ScPd₅In₂ (No. 139), neutral vacancy on the indium sublattice (V(In)), 32-atom supercell, referenced to the pure elements / DFT-PBEsol / formation energy 1.35 eV
Ba₂Sr₃Ga₅Sn (No. 187), neutral vacancy on the gallium sublattice (V(Ga)) (3-fold site), 33-atom supercell, referenced to the pure elements / DFT-r2SCAN / formation energy 1.51 eV
Sr₄AuGa(110) surface (No. 123), t_film = 5.4 Å / WC / density of states within about 0.2 eV of the Fermi level 0.802 states/eV per atom
CuAl2O4 (Fd-3m), Ir substituting for Al, 6.25% Ir / r²SCAN+D3(BJ) (remark: doubtful: the cells may differ in a second way, such as a distortion that only some of them made, so their differences needn't come from the stated change) / density of states within about 0.4 eV of the Fermi level 0.345 states/eV per atom